First-principles data

Formula & Space group & Case & Method & Remark & Result \\
\hline
α-cristobalite SiO2(101) with 4.9 single silanols per nm² & - & reaction Y-O-H* + Hf(NMe2)4 → Y-O-Hf(NMe2)3* + HNMe2 (next cycle's ligand exchange; following O-H* + YCp3 → O-Y(C5H5)2* + CpH and then O-Y(C5H5)2* + H2O → O-Y(C5H5)(OH)* + CpH and then O-Y(C5H5)(OH)* + H2O → O-Y(OH)2* + CpH; the grafted Y is bonded to three O and one OH of the surface), 1.63 nm² cell & rev-vdW-DF2//r2SCAN+rVV10 & not checked against measurements; a surface group had already gained or lost an atom, unlike in the equation; other bonds change too; the reference surface relaxed to a lower form; the starting fragment isn't quite the equation's & overall reaction energy, from separated reactants to separated products -2.72 eV \\
α-phase Al$_{2}$O$_{3}$(0001) surface after hydroxylation, with an areal density of bridging OH of 15.3 nm⁻² & - & reaction O-H* + TiCl4 → O-TiCl3* + HCl (first ligand exchange), 1.37 nm² surface cell & r2SCAN+rVV10 & not checked against measurements & adsorption energy before reaction (negative if bound) -1.00 eV; overall reaction energy, from separated reactants to separated products -0.28 eV; overall reaction energy at the best site found, separated reactants to separated products -1.33 eV; energy of reaction from isolated reactants to adsorbed products, before any product desorbs -0.85 eV; E$_{des}$ of the gaseous product 0.57 eV \\
reaction TaF(OH)(g) → TaF(g) + OH(g) & - & - & CCSD(T)//ωB97X-D3(BJ) & not checked against measurements; a ground state's spin is unsure; spin-contaminated & dissociation energy at 0 K 5.39 eV \\
Mo$_{3}$Si (trimolybdenum silicide) & Pm-3n, #223 & free-standing (110) slab, 0.78 nm thick,, thickness 9 atomic layers, two Si-terminated surfaces, T = 300 K, I ∥ [1-10] & RPBE on rescaled r2SCAN geometries & not checked against measurements & Sharvin conductance per unit width 5.03 G₀/nm; G$_{ballistic}$/A 0.498 ×10¹⁵ S/m²; Sharvin conductance per unit area relative to the bulk value 0.652; bulk-normalized conductivity (CRTA, same τ as bulk) 0.412 \\
reaction Mo(CH2CHCH2)Cp(CO)2* → Mo(cyclo[CCHCHCHCH])(CH2CHCH2)(CO)2* + H* on Mo(110) & - & - & harmonic transition-state theory on rev-vdW-DF2 & this method missed its lab check on barriers; it probably has a faster way to split & log10(k$_{1}$/s⁻¹), forward step, T = 200 °C 4.2; log10(k$_{1}$/s⁻¹), forward step, T = 300 °C 5.7; log10(k$_{1}$/s⁻¹), forward step, T = 400 °C 6.8; log10 of the reverse rate constant in s⁻¹ at 300 °C, per site at unit coverages -2.2; log₁₀ of the surface reaction probability per collision from the gas phase at 300 °C 0.0 \\
OH- and NH-terminated β-Si$_{3}$N$_{4}$(0001) (6.0 OH/nm², 6.0 NH/nm²) & - & H2 adsorbed on a full inhibitor layer of (dimethylamino)trimethylsilane (bound by SiMe3(NMe2) + H* → SiC3H9* + C2H7N; 2.0 per nm²), 1.50 nm² supercell & optB88-vdW//r2SCAN+rVV10 & r2SCAN+rVV10 missed its lab check on layers' densities and losses; the slab has a lower form & molecular adsorption energy (negative if bound) -0.05 eV \\
wurtzite-type AlN with scandium on 50% of the cation sites, segregated to every second (0001) plane & - & relaxed lattice, Al$_{24}$Sc$_{24}$N$_{48}$ simulation cell, single ferroelectric domain & PBEsol & - & piezoelectric strain constant d$_{31}$ -12.4 pm/V; piezoelectric strain constant d$_{15}$ -4.0 pm/V \\
hexagonal La2O3 & P-3m1 & interstitial Co, in the lowest form on its migration path & PBEsol & a rival form or path lies close; the supercell may bias an open shell's anisotropy; not checked against measurements & lowest principal elastic dipole moment at charge 0 (positive sign: defect expands the lattice) 13.3 eV; intermediate eigenvalue of the elastic dipole tensor in charge state 0 (positive for lattice expansion) 15.2 eV; elastic dipole tensor, max. principal value (q = 0, > 0 for expansion) 20.3 eV \\
clean Rh(111) surface & - & surface Rh atom (bonded to 9 Rh, and to C and Al of the adsorbate; 0.2 Å above the adsorbate-free surface's top heavy atom) beside intact adsorbed AlMe2Cl, surface coverage 1.01 nm⁻² & r2SCAN+rVV10 & partly dissociated, with a bond stretched by over 18%; at best metastable, as a reacted form is lower & minimum Rh–Rh bond length 2.65 angstrom; upper end of the Rh–Rh bond-length range 2.80 angstrom; Rh(surface)-C(adsorbate) bond distance 2.14 angstrom; Rh(surface)-Al(adsorbate) bond distance 2.47 angstrom \\
a-MoO$_{3}$ with 4.1 OH/nm² (Mo native oxide model) & - & tricarbonyl(2,3-dimethylbutadiene)ruthenium adsorbed, 1.46 nm² supercell & optB88-vdW//r2SCAN+rVV10 & not checked against measurements; an electron probably moves on adsorption; one patch of a glass that a learned potential made & molecular adsorption energy (negative if bound) -1.14 eV \\
polar o-ZrO$_{2}$ co-doped with cation-site Al (12.5%) and anion-site F (6.25%) & - & no applied stress, one SQS realization with cell contents Zr$_{28}$Al$_{4}$O$_{60}$F$_{4}$ & r2SCAN+rVV10 & not checked against measurements; the polar phase is strongly distorted; a more distorted form of the stress-free polar phase is lower & computed bandgap (counting any defect levels) 4.55 eV \\
Ge(001) with an overlayer of HfO$_{2}$ & - & model's only O atom bonded to three Hf and one Ge in the amorphous HfO2 in a stack & PBEsol on HSE06 geometries & atoms' shifts narrowly missed their lab check; one small model of the interface & O 1s binding energy shift in the initial-state approximation, relative to the average binding energy in the interior of the amorphous HfO$_{2}$ 0.82 eV \\
otherwise clean Si$_{0.5}$Ge$_{0.5}$(001)-(2×1) coherently strained to Si (−2.0% strain) & - & reaction Cl* + H* → HCl(g) (recombinative desorption) at the two atoms of one dimer (Si-Cl and Ge-H), 2.36 nm² surface cell & rev-vdW-DF2//r2SCAN+rVV10 & r2SCAN+rVV10 missed its lab check on barriers; no saddle was found; one random arrangement of the alloy & E$_{a}$ 2.15 eV; overall energy barrier including desorption (largest rise from any state to a later one) 2.15 eV \\
perovskite-type CaTiO$_{3}$ with 1 Ti and 1 vacancy, both on the Ca sublattice, per 8 formula units & - & stress-free, lowest-energy arrangement identified & LDA & not checked against measurements & energy relative to 0.75 perovskite CaTiO3 + 0.375 rutile TiO2 172.3 meV per formula unit \\
bare monoclinic-phase HfO$_{2}$ (-111) substrate & - & C atom (bonded to 3 H and C; one of 2 alike) of intact adsorbed ZnEt2, surface coverage 0.76 nm⁻² & HSE06 ΔSCF on r2SCAN+rVV10 geometries & its lab check passed, but had no case like this & C 1s XPS peak position on a binding-energy scale zeroed at the adsorbate-free surface's vacuum level and calibrated with one measured line 289.81 eV \\
a 4-atom Au cluster on Ag(111) & - & lowest form found, unreacted with the surface & r2SCAN+rVV10 & this method missed its lab check; a larger cell may hold a lower, longer shape & average adatom–adatom binding energy per atom of the cluster, isolated-adatom reference (positive = attractive) 0.21 eV; energy to remove one atom from the cluster as an isolated adatom 0.33 eV; E$_{f}$/atom, referenced to the bulk metal 0.51 eV; mean adsorption energy per atom relative to free atoms (positive = exothermic) 3.31 eV; reaction energy for dissociation into adsorbed fragments of 2 and 2 atoms 0.57 eV \\
LaRhGe$_{2}$ & Cmcm, #63 & r2SCAN-optimized geometry with lattice parameters c < a < b & LAK + Boltzmann transport with a constant mean free path & the same calculation in r2SCAN missed its lab check; so anisotropic that a polycrystal's value can lie far from the mean & apparent carrier concentration from the magnitude of the mean Hall coefficient at 295 K 3.22 ×10²² cm⁻³; Hall mobility at 295 K divided by the mean free path in nm 1.30 cm²/(V s) \\
the reaction CH3Br* → CH3* + Br* on Si-terminated TaSi2(10-12) & - & - & optB88-vdW//rev-vdW-DF2 & not checked against measurements & reaction energy with each species adsorbed separately -1.73 eV \\
adsorbed CCNH$_{2}$ on Ni/Si-terminated NiSi(111) & - & - & rev-vdW-DF2 & - & net QTAIM charge on the adsorbate -1.80 e; work function change upon adsorption at one adsorbate per 1.16 nm² -0.63 eV; highest harmonic wavenumber of the adsorbate 3504 1/cm \\
vacancy-compensated Y-doped Pca2₁ ZrO$_{2}$, Y on 6.25% of cation sites and vacancies on 1.56% of O sites & - & Zr$_{30}$Y$_{2}$O$_{63}$ SQS (one configuration), (001) film strained biaxially by -1%, collective polarization reversal, anions crossing the cation planes, Pbcm-mediated & r2SCAN+rVV10 & not checked against measurements & energy barrier for polarization reversal 132.6 meV per formula unit; total energy change on polarization reversal with the dopant configuration frozen 2.3 meV per formula unit; c-axis spontaneous polarization, half the polarization change on switching 66.0 μC cm⁻² \\
isolated neutral Te–Lu atom pair & - & state: lowest found, ratio: interaction energy / unscreened nuclear repulsion energy & scalar-relativistic r2SCAN & not checked against measurements & screening function at r = 0.9 Å 0.00747; screening function at r = 1 Å 0.00531; screening function at r = 1.1 Å 0.00382; screening function at r = 1.2 Å 0.00276; screening function at r = 1.3 Å 0.00200; screening function at r = 1.4 Å 0.00143 \\
Ca$_{3}$Ni$_{4}$Ga$_{4}$ & I-43m, #217 & structure optimized with r2SCAN & LAK + Boltzmann transport with a constant mean free path & the same calculation in r2SCAN missed its lab check & apparent carrier concentration from the magnitude of the mean Hall coefficient at 295 K 1.90 ×10²² cm⁻³; Hall mobility at 295 K divided by the mean free path in nm 1.46 cm²/(V s) \\
monoclinic ZrO2 & P21/c & Ge on Zr's site & DD-RSH-CAM & - & Ge–O nearest-neighbour bond length for charge +2 1.84 angstrom; off-center displacement of Ge (charge state +2) 0.46 angstrom; Ge–O nearest-neighbour bond length for charge 0 1.83 angstrom; off-center displacement of Ge (charge state 0) 0.20 angstrom; Ge–O nearest-neighbour bond length for charge -2 1.93 angstrom; off-center displacement of Ge (charge state -2) 0.33 angstrom \\
bare Co(0001) surface & - & ordered monolayer of the carboxylic acid C5H10O2 (R-COOH → RCOO* + ½ H2, R = butyl) & rev-vdW-DF2 & this kind of calculation missed its lab check & grafting density σ with minimum energy per molecule (σ = 3.81, 4.76 or 5.44) 4.76 molecules/nm² \\
InGaZnO$_{4}$ in the amorphous phase & - & O atom (bonded to 1 In, 1 Ga and 1 Zn; 3.45 Å from the defect) at interstitial H (charge -1; as a hydroxyl; nearest metals Ga at 2.5 Å, Ga at 2.5 Å, Ga at 2.8 Å, Ga at 2.9 Å and In at 3.0 Å) & LAK on r2SCAN geometries & such values missed their lab check; a learned potential made the glass; metals trap two of the electrons, and in HSE06 such forms are almost never as stable as charge +1; includes a lasting rearrangement of the glass & ¹⁷O quadrupolar coupling constant C_Q 4.84 MHz \\
Si(100) slab with Br surface coverage of 1.7 atoms per square nanometre, built from the bare p(2×2) surface with buckled dimers & - & 1.18 nm² surface cell & r2SCAN+rVV10 & from a provisional projection & initial-state average ICOHP of the back bonds to Si left unbroken, for surface Si that gains 1 added Br neighbors -5.59 eV; ⟨ICOHP⟩ of intact Si–Si backbonds, after modification, surface Si with 1 added Br -5.26 eV \\
elementary step *SiCl$_{3}$OC(CH$_{3}$)(CHC(CH$_{3}$)(O)) → *acac + *SiCl$_{3}$ over CoSi$_{2}$(111) (Si-terminated) & - & acac: acetylacetonate & harmonic transition-state theory on rev-vdW-DF2 & this method missed its lab check on barriers; a lower, chelated state may have been missed; DFT didn't follow the whole path & log10(k$_{1}$/s⁻¹), forward step, T = 200 °C -2.2; log10(k$_{1}$/s⁻¹), forward step, T = 300 °C 0.4; log10(k$_{1}$/s⁻¹), forward step, T = 400 °C 2.2 \\
clean Cu(111) surface & - & N atom (bonded to H, N and C, and to Cu of the surface) of intact adsorbed MeNHNH2, surface coverage 1.14 nm⁻² & r2SCAN ΔSCF on r2SCAN+rVV10 geometries & its lab check passed, but had no case like this & N 1s binding energy (referenced to the Fermi level, calibrated to one measured line) 400.92 eV \\
a proton bound to O at the 180° domain wall on (21-30) in wurtzite ZnO & - & an IDB* with a kink every 2½ cells, whose step moves those kinks, charge +1, one defect per 89 Å² of wall & LDA on r2SCAN+rVV10 geometries & not checked against measurements; the defect partly reverses its neighbours; uncorrected for its images' field, which can attract the wall & energy barrier for the DW to step through the point defect, easy direction of motion 0.620 eV; activation energy for the domain wall to step through the defect (harder direction) 0.621 eV; overall DW propagation barrier across the defect site (easier direction) 0.927 eV; overall migration barrier of the domain wall past the defect in the harder direction 0.966 eV \\
clean W(110) surface & - & C atom (in C6H6N; bonded to H and 2 C, and to W of the surface; C-C 1.46 to 1.47 Å, C-surface W 2.18 Å; one of 3 alike) of the adsorbed product of the step aniline → NHPh* + H* (aniline dissociates at a bond to H), surface coverage 0.88 nm⁻² & r2SCAN on r2SCAN+rVV10 geometries & the product may have lower forms & ground-state partial charge on C from Bader analysis -0.18 e; Bader charge of C with the core hole (hole charge included) -1.24 e; extra electrons in the adsorbate's Bader volumes with the core hole relative to the ground state (overestimate of charge transfer) 0.88; range of initial-state C 1s core-level shifts among like atoms (max − min) 0.09 eV \\
Hf$_{0.5}$Zr$_{0.5}$O$_{2}$ in the tetragonal P42/nmc phase with 18.8% tin substitution on the cation sublattice & - & no applied stress, one SQS realization with cell contents Hf$_{13}$Zr$_{13}$Sn$_{6}$O$_{64}$ & r2SCAN+rVV10 & not checked against measurements & Hill-averaged bulk modulus 152 GPa; arithmetic mean of the Voigt and Reuss shear moduli 48 GPa \\
zinc-blende cadmium sulfide & F-43m, #216 & Ga substitutional on Cd & r2SCAN with HSE06 band edges & a further charge may be stable; this method missed its lab check & highest stable charge state 1 e; lower limit of the stable charge states 0.00 e \\